DFT results

r2SCAN gives B6Fe2U (space group Immm, orthorhombic) an E_f of -0.45 eV atom⁻¹.
r²SCAN+U predicts that BaKMnO3 (space group P21/m, monoclinic) has an E_f of -2.19 eV atom⁻¹.
r2SCAN gives AsPrTe (space group Pnma, orthorhombic) an E_f of -1.43 eV atom⁻¹.
r²SCAN+rVV10 gives Ir2Sn3Te3 (space group R-3, rhombohedral) an E_f of -0.41 eV atom⁻¹.
r2SCAN gives RbLi2As (space group Pmmn) an E_f of -0.71 eV atom⁻¹.
r²SCAN+U gives rubidium tetrachlorochromate(II) (space group I4/mmm, tetragonal) an E_f of -1.89 eV atom⁻¹.
r2SCAN gives Ir2Ni7Pt5Ta6 (space group C2/m, monoclinic) an E_f of -0.54 eV atom⁻¹.
LDA gives BiHgK (space group P-6m2, hexagonal) an E_f of -0.30 eV atom⁻¹.
PBE gives Ti2Zr (space group P63/mmc, hexagonal) an E_f of 0.13 eV atom⁻¹.
r2SCAN predicts that Cs2Dy4O7 (space group P-31m, trigonal) has an E_f of -3.25 eV atom⁻¹.
r2SCAN gives Cu2K6Sb7Sn5 (space group P3m1, trigonal) (NSP calculation) an E_f of -0.34 eV atom⁻¹.
PBE predicts that Al2I7Rb (space group I41, tetragonal) has an E_f of -0.87 eV atom⁻¹.
r2SCAN gives Ga3GdOs (space group Pm-3m, cubic) an E_f of -0.51 eV atom⁻¹.
HSE06 predicts that CaHfN2 (space group I41/amd, tetragonal) has an E_f of -1.53 eV atom⁻¹.
r2SCAN predicts that Li6RbSe3 (space group P-3m1, trigonal) has an E_f of -1.24 eV atom⁻¹.
r2SCAN gives AlMgMn2Ni4 (space group P4/mmm, tetragonal) an E_f of -0.35 eV atom⁻¹.
r2SCAN predicts that FeP2Zr2 (space group P63/mmc, hexagonal) has an E_f of -1.14 eV atom⁻¹.
r²SCAN+rVV10 predicts that Al4Cu2Te7 (space group C2, monoclinic) has an E_f of -0.45 eV atom⁻¹.
r2SCAN predicts that Cs3OCl (space group Cmcm) has an E_f of -1.56 eV atom⁻¹.
As measured, LiReO4 (phase not stated) has a formation enthalpy of -1060.4 kJ/mol, or -1.8317 eV/atom (298.15 K). r²SCAN+rVV10 gives lithium perrhenate (space group P31c, trigonal) an E_f of -1.94 eV atom⁻¹.
PBE predicts that Au2InNd (space group Fm-3m, cubic) (NSP calculation) has an E_f of -0.69 eV atom⁻¹.
r2SCAN predicts that CoFeLaSi2 (space group I-4m2, tetragonal) has an E_f of -0.55 eV atom⁻¹.
r2SCAN gives V2N3 (space group Pnma) an E_f of -0.79 eV atom⁻¹.
r²SCAN+U gives La2ZnNiO5 (space group P2/m) an E_f of -2.67 eV atom⁻¹.